Computed values

Crystal & Symmetry & Theory & Remark & Density [g/cm³] & observed \\
\hline
LaSi$_{10}$ & P6$_3$/mmc & r²SCAN & - & 3.68 & - \\
Ba$_2$CoPdO$_6$ & C2/m & r2SCAN+U & - & 6.61 & - \\
Bi$_5$O$_7$F & C2/m & r2SCAN+rVV10 & - & 8.78 & - \\
La6Ti2O5S8 & P21/m & r²SCAN & - & 5.02 & - \\
ordered SrZr$_{0.25}$Ti$_{0.75}$O$_3$ & P4/mmm & r²SCAN & - & 5.14 & - \\
Cs$_9$ScO$_4$ & I4/mcm & r2SCAN+rVV10 & - & 2.79 & - \\
La$_2$CuSb$_4$ & P$\bar{4}$m2 & r2SCAN+rVV10 & - & 7.12 & - \\
NiFeCr$_4$S$_8$ & F$\bar{4}$3m & r²SCAN & - & 3.98 & - \\
Ag2Ga3 & P-3m1 & r²SCAN & elastically unstable & 7.53 & - \\
Ba2Co(PO4)2 & P21/c & r2SCAN+U & - & 4.54 & - \\
Sr$_2$Ca$_2$Au & C2/m & r²SCAN & elastically unstable & 3.63 & - \\
tetragonal Sr$_2$NiWO$_6$ & - & r2SCAN+U & - & 6.94 & Sr2NiWO6 (tetragonal double perovskite, I4/m): density = 6.97 g/cm³ (powder, nanostructure, 292 K, X-ray density, nanocrystalline, 49 nm crystallites, XRD Rietveld refinement) \\
La$_6$Co$_2$Al & Immm & r²SCAN & - & 6.37 & - \\
Mg$_3$AgGa & C2/m & r²SCAN & - & 4.33 & - \\
Ba$_6$SrPt & C2/m & r²SCAN & - & 3.86 & - \\
PdP$_3$O$_9$ & Cc & r²SCAN & - & 3.54 & - \\